## rhombohedral NiCrF6 [R-3]
DFT-HSE06 results
calculated HOMO-LUMO gap: 2.697 eV
maximum local spin moment: 1.817 μ_B

## tetragonal PdFeYSi2 (1 0 0) surface [I-4m2], film thickness 7.9 Å
HISS results
remark: doubtful: it includes the strain energy of another functional's geometry
surface energy per unit area: 1.12 J m⁻²

## hexagonal BiZnFr [P-6m2]
DFT-PBEsol results
elastic constant C33: 33.20 GPa
elastic constant C44: 9.19 GPa
Poisson's ratio from the Hill-averaged bulk and shear moduli: 0.258
aggregate compressional wave velocity V_P: 2.370 km s⁻¹
polycrystalline transverse sound velocity: 1.354 km s⁻¹
elastic-constant Debye temperature T_D: 132.2 K

## orthorhombic ordered BaIn2.5Al1.5 [C222], point defect Sn_Al (5-fold site), on 1 of 9 sublattice sites
optB88-vdW results
average DOS within approximately ±0.4 eV of the Fermi level: 0.320 states/eV per atom

## monoclinic Ni7Rh3 [C2/m]
DFT-r2SCAN results
remark: doubtful
average volume per atom: 11.7 Å3/atom

## rhombohedral Hf2CSe (11-20) surface [R3m], film thickness 6.8 Å
DFT-HSE06 results
calculated band gap: 0.00 eV

## InGaAsSb [P-4m2], neutral Cu interstitial, 32-atom cell
DFT-HSE06 results
calculated HOMO-LUMO gap: 0.000 eV

## rhombohedral Cr3InMg2S8 [R-3m], point defect Cu_Mg, on 1 of 4 sublattice sites
DFT-HSE06 results
remark: not the ground state
calculated largest spacing between adjacent energy levels near the Fermi level: 1.495 eV
calculated HOMO-LUMO gap: 0.000 eV
net spin magnetisation per cell: 17 μ_B
maximum local spin moment: 3.062 μ_B

## Ba6Pt2Au [P-31m]
DFT-PBEsol results
average DOS within approximately ±0.2 eV of the Fermi level: 0.633 states/eV per atom
Hill shear modulus: 6.67 GPa
aggregate Young's modulus Y (VRH): 17.33 GPa
elastic constant C11: 34.66 GPa
elastic constant C12: 11.08 GPa
elastic constant C13: 7.53 GPa

## monoclinic In2Se [C2/m], point defect Pb_In (next to 4 In and 2 Se), on 1 of 16 sublattice sites
DFT-r2SCAN results
average DOS within approximately ±0.4 eV of the Fermi level: 0.218 states/eV per atom

## γ-MoC, point defect Ta_Mo, on 1 of 18 sublattice sites
DFT-PBEsol results
average DOS within approximately ±0.4 eV of the Fermi level: 0.256 states/eV per atom

## černýite (SnCdCu2S4), point defect Au_Cu, on 1 of 8 sublattice sites
DFT-r2SCAN results
substitutional energy: 0.90 eV

## orthorhombic Ag2S3 [Fdd2]
DFT-r2SCAN results
calculated largest spacing between adjacent energy levels near the Fermi level: 1.239 eV
calculated HOMO-LUMO gap: 1.239 eV

## Y8Zn4Ge4AsN15 [Cm]
r2SCAN-L results
calculated largest spacing between adjacent energy levels near the Fermi level: 1.086 eV
calculated HOMO-LUMO gap: 1.086 eV

## Ga4TaNb3O16 [C2]
DFT-PBEsol results
formation energy: -2.46 eV atom⁻¹

## tetragonal GaNaO2 (1 1 0) surface [I-42d], film thickness 7.3 Å
DFT-HSE06 results
mean nearest-neighbour distance: 1.904 Å
film thickness (nucleus to nucleus): 5.981 Å
closest atom–atom distance: 1.725 Å

## orthorhombic GaAgSr2 (0 1 0) surface [Amm2], film thickness 4.5 Å
r2SCAN+SOC results
remark: doubtful
average DOS within approximately ±0.2 eV of the Fermi level: 0.595 states/eV per atom

## La5Se4S [I4/mmm], (110) surface, 6.0 Å film
DFT (LDA) results
work function φ: 3.01 eV

## trigonal Ni3RhSe8 [P-3m1]
r2SCAN+D3(BJ) results
lattice parameter a: 7.163 Å
cell length c: 4.953 Å
volumetric mass density: 6.872 g/cm³
mean nearest-neighbour distance: 2.390 Å
mean interlayer spacing ⟨d⟩: 4.953 Å

## orthorhombic OsSi2 (1 1 0) surface [Cmce], film thickness 9.5 Å
TM results
remark: doubtful
work function φ: 4.84 eV

## triclinic MnTlLi2Br6 [P-1], point defect V_Br^× (site 2 of 3), 30-atom host supercell, chemical potentials taken from the elemental phases
DFT-HSE06 results
remark: doubtful: it includes the strain energy of another functional's geometry
formation enthalpy: 0.45 eV

## stannite SnZnAg2S4
DD-PBE0 results
calculated largest spacing between adjacent energy levels near the Fermi level: 1.280 eV
calculated HOMO-LUMO gap: 1.280 eV

## orthorhombic PdCs2H2 [Pnnm]
PET-OMat-S+D3(BJ) (machine-learned potential) results
remark: without LO-TO splitting
top zone-centre optical mode: 1709 cm⁻¹

## hexagonal FeMnAs (10-10) surface [P-62m], film thickness 10.7 Å
r2SCAN+rVV10 results
net spin moment: 1.82 Bohr magnetons per atom